Calculated properties

Task: estimate the one-shot HSE06 on r2SCAN+rVV10 orbitals and geometries result for an unsupported 8-cation-layer HfO2 (112) slab cleaved from the tetragonal P42/nmc phase (indexed on a 3.6 × 3.6 × 5.2 Å cell, with 3 NH3 taken up on each face per 36 Å² cell) (remark: not checked against measurements; the film left that phase as it relaxed, and what it became depends on the search; the bare film is only metastable).
Answer: adsorption energy per NH3 relative to the bare film (negative if favorable) -1.251 eV

Task: estimate the r2SCAN+rVV10 result for an unsupported 6-cation-layer ZrO2 (110) slab cleaved from the tetragonal P42/nmc phase (indexed on a 3.6 × 3.6 × 5.2 Å cell, with 2 × (O replaced by 2 F) on each face per 26 Å² cell) (remark: not checked against measurements; the bare film is only metastable; it may have no barrier to the lower form; only metastable).
Answer: ΔE_rxn per O exchanged for 2 F (clean-slab reference, HF consumed, H2O formed, negative if favored) -2.855 eV and ΔIP vs. bare film (bulk VBM reference, mean of both surfaces) 0.15 eV